## pristine RuAl (110) facet, surface Al atom (bonded to 6 Ru and 3 Al, and to C and Co of the adsorbate; 0.1 Å below the adsorbate-free surface's top heavy atom) beside intact adsorbed dicobalt hexacarbonyl tert-butylacetylene, coverage 1.00 × 10¹⁴ cm⁻²
r²SCAN+rVV10 results
remark: at best metastable, as a reacted form is lower
Al-Ru bond length (min): 2.50 Å
largest bond length d(Al–Ru): 2.72 Å
length of the shortest aluminum–aluminum bond: 2.89 Å
upper end of the Al–Al bond-length range: 3.01 Å
bond length between surface Al and adsorbate C: 2.22 Å
bond length between surface Al and adsorbate Co: 2.59 Å

## an adlayer of BH on Rh(211), 1.07 nm² cell
optB88-vdW//rev-vdW-DF2 results
remark: the surface itself rearranges
mean energy of formation per adsorbate from BH3(g) and H2(g) at 23.4 per nm²: -1.37 eV

## zincblende gallium arsenide (F-43m, #216), V_Ga defect, charge -2, spin 1/2, about C3v symmetry, nucleus: As with 3 Ga at 2.45 to 2.46 Å, with the most spin
r²SCAN on HSE06 geometries results
remark: sensitive to the k-mesh; rough, as it's sensitive to the k-mesh
⁷⁵As nuclear quadrupole coupling constant: 70.1 MHz

## TiN(100) (clean surface), dicarbonyl(methylcyclopentadienyl)(nitrosyl)molybdenum adsorbed on a full inhibitor layer of acetylacetone (enol) (bound by Hacac → C5H7O2* + ½ H2; 3.4 per nm²), 1.78 nm² supercell
optB88-vdW//r²SCAN+rVV10 results
remark: not checked against measurements; its electronic state is in doubt
E_ads of the molecule (negative = bound): -0.67 eV

## epitaxial Ti strained to the in-plane lattice of Ta(110), 2 ML film
r²SCAN+rVV10 results
WF: 4.12 eV
min. distance, first deposited layer to substrate tantalum atoms: 2.86 Å
top-layer spin magnetic moment per atom (Hirshfeld, absolute value): 1.31 μB
d-band centre of the outermost atomic layer, referenced to the Fermi energy: 1.34 eV

## cuprite (cuprous oxide), Mg_Cu defect, charge +1, atom: Cu with 2 O at 2.03 to 2.04 Å and 4 Cu at 2.32 to 2.62 Å, 2.8 Å from the defect
r²SCAN ΔSCF results
remark: such values missed their lab check, which had only other elements
Cu 2p core-electron binding energy shift (ΔCEBE) relative to the pristine lattice: 0.45 eV
initial-state component of the copper 2p XPS chemical shift, referenced to the defect-free host: -0.04 eV
final-state contribution to the Cu 2p core-level shift relative to the perfect crystal: 0.49 eV

## CF2C(O)CCO* → CFC(O)CCO* + F* on Cu(111)
r²SCAN+rVV10//rev-vdW-DF2 results
remark: not checked against measurements
surface reaction energy ΔE, each adsorbate in its own cell: -0.40 eV

## the third transition state in the aqueous oxidation of the In-P bond of In(OH)2(H2O)-PH2 (a cluster model of InP) by H2O2 with H3O⁺, 3 further explicit waters, etchant at 1 mol/L, its parts already together, multistep oxidation; at this point: In-O forms
B3LYP-D4/C-PCM results
r(In–P_leaving): 2.601 Å
modulus of the imaginary frequency ωi: 67 1/cm
interatomic distance r(In-O) for the developing bond: 2.866 Å
attack angle relative to the bond to the leaving group: 70 degrees

## wurtzite GaN with Zn on 12.5% of the cation sites and Si on 12.5% of the cation sites, stress-free, one quasi-random Ga36Zn6Si6N48 cell
r²SCAN+rVV10 results
(Z*11 + Z*22)/2 of N, mean, with axis 3 along c: -2.62 e
mean Born dynamical charge of N along [0001] or [001] (c axis): -2.75 e

## Ru (ruthenium) (P63/mmc, #194), shear plane (0001), shear direction [1-100], remaining stresses zero
r2SCAN results
strain perpendicular to the slip plane at a shear strain of 1.4%: 0.0 %
strain perpendicular to the slip plane at a shear strain of 3.5%: 0.1 %
strain perpendicular to the slip plane at a shear strain of 7%: 0.4 %
strain perpendicular to the slip plane at a shear strain of 10.5%: 0.8 %
strain perpendicular to the slip plane at a shear strain of 12.2%: 1.1 %
strain perpendicular to the slip plane at a shear strain of 14%: 1.4 %

## zincblende indium phosphide, V_In defect, charge 0, spin 1/2, about Cs symmetry, nucleus: In with 4 P at 2.56 to 2.57 Å, 4.36 Å from the atom with the most spin, mean of 2 alike
r²SCAN on HSE06 geometries results
remark: a lower, rearranged state exists; the state is in doubt
Voronoi atomic spin population ρ: 0.020 electrons

## clean tungsten (110) surface, MoOCl4 adsorbed on a full inhibitor layer of aniline (bound by aniline → C6H6N* + ½ H2; 2.0 per nm²), 1.48 nm² supercell
rev-vdW-DF2//r²SCAN+rVV10 results
remark: not checked against measurements
E_ads of the molecule (negative = bound): -5.05 eV

## aluminum- and tantalum-codoped Hf0.5Zr0.5O2, space group Pbcn (No. 60), cation-site fractions 12.5% Al and 12.5% Ta, zero external stress, random alloy modelled by one Hf12Zr12Al4Ta4O64 SQS
HSE06 on r²SCAN+rVV10 geometries results
remark: not checked against measurements
calculated Eg (counting any defect levels): 5.37 eV

## the reaction SiIN(CH3)2* → SiN(CH3)2* + I* on Si-terminated Mo3Si(110)
r²SCAN+rVV10//rev-vdW-DF2 results
remark: the same calculation in rev-vdW-DF2 missed its lab check
transition-state energy relative to the adsorbed reactant: 0.32 eV

## perovskite LaErO3, stress-free, space group Pnma
r²SCAN+rVV10 results
remark: not checked against measurements
mean lanthanum–ligand distance: 2.469 Å
shortest bond distance involving lanthanum: 2.362 Å
effective number of neighbours coordinating lanthanum: 5.5
maximum displacement of lanthanum atoms from their ideal sites: 0.31 Å
mean erbium–ligand distance: 2.228 Å
shortest bond distance involving erbium: 2.213 Å

## epitaxial Ti strained to the in-plane lattice of Pd(110)
r²SCAN+rVV10 results
remark: this method missed its lab check on wetting; the program warned about an electronic state; the slab's magnetism may be an artefact; a stack has a lower form in a 2×2 cell
differential formation energy per atom of monolayer 3 (reference: unstrained bulk metal): -0.14 eV

## Ge monovacancy in the vicinity of the Si0.75Ge0.25(001)/SiO2 interface with Si0.75Ge0.25 epitaxially strained to Si, at a depth of 2.1 Å in the Si0.75Ge0.25 from interface 1, with 1 Ge + 3 Si as nearest neighbors
HSE06 results
remark: one site in one model
integrated spin density in charge state +1: 1 μB
minimum Si-Ge distance across the vacancy (q = +1): 2.48 Å
Hirshfeld spin population of the most spin-polarized atom, Si, charge state +1: 0.49 μB

## aqueous Ge(OH)F2-OGe(OH)3 + HF reaction (Ge–O cleavage, GeO2 cluster model), 3 additional explicit water molecules, 1 M etchant, associative mechanism
ωB97M-V/C-PCM//B3LYP-D4 results
remark: this method missed its lab check; the change with temperature is unreliable
common logarithm of the transition-state theory (TST) rate per bond per second in 1 molar etchant at 80 °C: 5.2

## epitaxial Co strained to the in-plane lattice of Pt(111), 2 ML film
r²SCAN+rVV10 results
remark: the slab's magnetism may be an artefact
WF: 4.32 eV
min. distance, first deposited layer to substrate platinum atoms: 2.60 Å
average Bader charge of the first-layer atoms: 0.28 e
top-layer spin magnetic moment per atom (Hirshfeld, absolute value): 2.01 μB
d-band centre of the outermost atomic layer, referenced to the Fermi energy: -1.85 eV

## the reaction Al(Me-amd)I* → AlI* + Me-amd* on Al/Rh-terminated RhAl(110), Me-amd: N,N'-dimethylacetamidinate
optB88-vdW//rev-vdW-DF2 results
remark: this method puts whole depositions too far uphill; a pose with a barely broken bond is lower
surface reaction energy ΔE, each adsorbate in its own cell: 0.58 eV

## amorphous In-Ga-Zn oxide (In:Ga:Zn = 1:1:4), Zn atom (bonded to 4 O at 1.96 to 2.05 Å) (the higher in coupling of 2 such), defect-free, quenched sample 4
r²SCAN with semicore states results
remark: such values missed their lab check; a learned potential made the glass
⁶⁷Zn C_Q: 26.8 MHz

## gas-phase dissociation BiMe2 → BiMe + CH3
r²SCAN-D4//ωB97X-D3(BJ) results
remark: not checked against measurements
bond dissociation energy at 0 K: 1.61 eV

## gaseous PH(tBu), name: (tert-butyl)hydridophosphorus
ωB97M-V//ωB97X-D3(BJ) results
P-centred 3p character of the orbital holding the additional electron in the structurally relaxed anion: 94 %
r.m.s. radius of the attached electron's orbital in the geometry-optimised anion: 1.8 Å

## non-crystalline SiO2 with 4.1 surface OH groups per square nanometer, bis(ethylcyclopentadienyl)ruthenium adsorbed on a full inhibitor layer of methanesulfonic acid (bound by MeSO3H + OH* → CH3SO3* + H2O; 3.4 per nm²), less one molecule per cell,, 1.45 nm² supercell
transition-state theory on optB88-vdW//r²SCAN+rVV10 results
remark: not checked against measurements; one patch of a glass that a learned potential made; the slab has a lower form; with estimated vibrations
activation energy for molecular desorption from the Arrhenius equation at 250 °C: 1.04 eV
decadic logarithm of the molecular desorption rate constant in s⁻¹ at 150 °C: 5.8
decadic logarithm of the molecular desorption rate constant in s⁻¹ at 250 °C: 8.2
decadic logarithm of the molecular desorption rate constant in s⁻¹ at 350 °C: 9.8